{"formula": "Al₂Ir", "sg": "Fm-3m, cubic", "xc": "PET-OMat-S (machine-learned potential)", "average volume per atom [Å³/atom]": 17.1}
{"formula": "CaCdAsBr", "sg": "Pmm2", "case": "at 1 GPa", "xc": "AM05", "average volume per atom [Å³/atom]": 33.2}
{"formula": "ordered Cd₀.₈Hg₀.₂S", "sg": "Cm, monoclinic", "xc": "Stillinger-Weber (force field)", "softest optical mode frequency at q = 0 (negative if unstable) [cm^-1]": 73.90}
{"formula": "Zn₄MgCaAs₄", "sg": "P2/m, monoclinic", "case": "+2.25% shear strain between [100] and [010]", "xc": "GGA-PBEsol", "elastic strain energy [meV atom⁻¹]": 0.697, "shearing stress (τ) [GPa]": 0.511}